Calculations on orthorhombic ZnMg2SeS2 in Cmc21, #36 with NEVPT2 yield a Co²⁺ ⁴T_1(F) absorption band energy of 0.815 eV and a Co²⁺ ⁴A_2 → ⁴T_1(P) transition energy of 2.34 eV.

With NEVPT2, we obtain for MgZn3Te4 in I-42m a Co²⁺ ⁴T_1(F) absorption band energy of 0.732 eV and a Co²⁺ ⁴A_2 → ⁴T_1(P) transition energy of 2.28 eV.